Calculated properties

crystal; symmetry; functional; remark; RPBE activation energy for H2S dissociation from the gas phase [eV]
La2Pd4GaGe3 (1 1 2) surface; P-4m2, tetragonal; RPBE; on (112), with the saddle 0.16 eV below the gas; 0.00